{"compound": "lead lanthanum bromide (PbLa2Br2)", "space_group": "#166", "method": "r2SCAN+rVV10", "nearest-neighbour bond length d(La–Br) [Å]": 3.12, "nearest-neighbour bond length d(Pb–La) [Å]": 3.22}